[optB88-vdW//rev-vdW-DF2] Mo(111) surface reaction step Al(CH3)3(s) + MoCl5(s) → Al(CH3)3Cl(s) + MoCl4(s), with (s) denoting an adsorbed surface species (remark: this method puts whole depositions too far uphill): ΔEr (each adsorbed species calculated separately) = 0.72 eV
[LAK on r²SCAN geometries] amorphous Ga-Zn oxide (Ga:Zn = 1:5), O atom (bonded to 1 Ga and 3 Zn; 3.18 Å from the defect) at an O vacancy holding one H (charge -1; as H on metal; the missing O was bonded to 4 Zn; nearest metals Zn at 1.6 Å, Zn at 1.7 Å, Zn at 1.7 Å, Zn at 2.2 Å and Zn at 3.5 Å) (remark: such values missed their lab check; a learned potential made the glass; metals trap two of the electrons, and in HSE06 such forms are almost never as stable as charge +1): C_Q(¹⁷O) = -3.39 MHz
[rev-vdW-DF2] TiSi2(131) surface step SiHOCH(CH3)2(ad) → SiOCH(CH3)2(ad) + H(ad) (Strukturbericht C54, Si/Ti-terminated, cell edges a < b < c) (remark: this method missed its lab check): forward activation barrier from the adsorbed reactant = 0.57 eV
[HSE06-D3(BJ)//r²SCAN+rVV10 with a ωB97M-V cluster correction] (101) surface of α-cristobalite SiO2 with 4.9 Q³ silanols per nm², reaction Si-O-H* + ZrCl4 → Si-O-ZrCl3* + HCl (next cycle's ligand exchange; following O-H* + SiCl4 → O-SiCl3* + HCl and then O-SiCl3* + H2O → O-SiCl2(OH)* + HCl and then O-SiCl2(OH)* + H2O → O-SiCl(OH)2* + HCl and then O-SiCl(OH)2* + H2O → O-Si(OH)3* + HCl; the grafted Si is bonded to one O of the surface), periodic cell with a 1.63 nm² cross section (remark: not checked against measurements): energy change on reactant adsorption (adsorbed minus separated) = -1.66 eV, energy of the separated products relative to the separated reactants = -0.78 eV, reaction energy from isolated reactants to adsorbed products (before desorption) = -1.07 eV, desorption energy E_des of the gaseous product = 0.29 eV
[rev-vdW-DF2] bare RuAl(110), ordered monolayer of the amine C10H6F17N (R-NH2 → RNH2*, R = 1H,1H,2H,2H-perfluorodecyl), 3.19 molecules per nm², 2 per cell (remark: not checked against measurements; r2SCAN+rVV10's magnetism here may be an artefact): energy of reaction per attached molecule starting from the unfunctionalised substrate and the gas (negative if downhill) = -1.79 eV, reaction energy per unit area relative to the uncoated surface and gas-phase molecules (negative = favorable) = -5.7 eV/nm², bare-substrate work function = 4.97 eV
[ωB97X-D3(BJ)] gas-phase activation of PH3 by Ir(acac)(CO)2 to give the oxidative-addition product IrH(acac)(PH2)(CO)2, acac: acetylacetonate: S(products) − S(reactants) at 298 K and 1 bar = -142.5 J/(mol K), change in zero-point energy on reaction = 6.9 kJ/mol
[LAK on r²SCAN geometries] amorphous phase of In-Ga-Zn-O with 5:1:6 cation stoichiometry, Zn atom (bonded to 4 O; 3.34 Å from the defect) at an O vacancy (charge +2; the missing O was bonded to 3 In; nearest metals In at 2.1 Å, In at 2.3 Å, In at 2.4 Å, In at 3.0 Å and In at 3.2 Å) (remark: such values missed their lab check; a learned potential made the glass): ⁶⁷Zn NQCC (C_Q) = -27.4 MHz
[DFT (PBEsol)] interfacial diffusion of Au at the Rh(111)/α-Al2O3(0001) coincidence interface with Al termination, periodic interface cell with 3:1 surface cells, 30° between the lattices, Al2O3 strain -2.2% × -2.2% (remark: the same calculation in r2SCAN missed its lab check; an idealized interface; the cell's two interfaces act on each other across the thin layer): E_segr vs the solute in its ground-state site in bulk Rh (<0 = bound) = -0.24 eV
[DD-r²SCAN] wurtzite AlN [P63mc], Sb on N's site, net spin 1 μB at charge +1 and 0 μB at charge 0 (remark: such values missed their lab check): structural relaxation energy of the q = +1 state from the atomic positions of the q = 0 state = 0.76 eV, Huang–Rhys factor in charge state +1, starting from the geometry of charge state 0 = 14, effective vibrational quantum ħΩ at charge +1 along the generalized coordinate Q between charge states +1 and 0 = 46 meV, structural relaxation energy of the q = 0 state from the atomic positions of the q = +1 state = 0.81 eV, Huang–Rhys factor in charge state 0, starting from the geometry of charge state +1 = 15, effective vibrational quantum ħΩ at charge 0 along the generalized coordinate Q between charge states +1 and 0 = 48 meV
[RPBE//rev-vdW-DF2] CH3CH2OH* → CH3CH2O* + H* on Ru(0001) at a precoverage of 1.3 COD per nm², 1.59 nm² cell, cod: 1,5-cyclooctadiene (remark: any barrier to entering the layer is left out): apparent activation energy relative to the gas-phase reactant = 0.89 eV
[HSE06 hybrid DFT] V_O near the orthorhombic HfO2(100)/amorphous SiO2 interface, 0.7 Å into the orthorhombic HfO2 from interface 1, total charge +2, reaction: H in the O vacancy + H on a nearby anion → the vacancy + H2 (remark: one path at one site in one model; not checked against measurements): ΔE‡ (forward) = 1.12 eV, reverse activation energy = 0.24 eV, total-energy change from initial to final state = 0.87 eV
[LC-ωPBE-D3(BJ)/SMD//B3LYP-D4] the aqueous cleavage of the Al-N bond of Al(NH2)2(NH3)-NHAl(NH2)2(NH3) (a cluster model of AlN) by H3PO4, 3 further explicit waters, etchant at 1 mol/L, a path on which the metal first binds the new group (remark: this method missed its lab check; the change with temperature is unreliable; the metal has fewer neighbors than in many solids, so may react far more easily than its film; the metal may hold too few waters; ωB97M-V's barriers on metals are below measured ones; forms with a further bridge, which can be much lower, were left out): lg(k/s⁻¹) per bond from Eyring theory at 80 °C and c(etchant) = 1 mol/L = 3.7, lg(k/s⁻¹) per bond from Eyring theory at 160 °C and c(etchant) = 1 mol/L = 5.6
[r2SCAN meta-GGA] rhombohedral LaAlO3 [R-3c], Co on Al's site, net spin 2 μB at charge 0 and 3 μB at charge -1, in a metastable form at charge 0 (remark: a lower electronic state was found; this method missed its lab check): acceptor level (0/-1) above Ev = 1.76 eV, acceptor level (0/-1) below Ec = 2.62 eV
[r2SCAN meta-GGA] hexagonal InN, Mn substituting for In: Bader charge on Mn for defect charge state q = +2 = 1.68 e
[DFT-LDA] Ca-Ge co-doped wurtzite GaN with 4.17% Ca and 4.17% Ge on the cation sites, σ = 0, single SQS configuration, Ga44Ca2Ge2N48 (remark: not checked against measurements): a = 3.173 Å, c lattice parameter = 5.164 Å
[ωB97M-V//r²SCAN+rVV10] (110)-oriented rutile TiO2 with a bare surface, reaction Ti* + CH3SH(g) → Ti(SCH3)* + H* (on O) at a top Ti atom (originally bonded to 5 O), lateral cell area of 1.15 nm² (remark: not checked against measurements; sensitive to the slab's thickness): ΔE of ligand uptake = -1.17 eV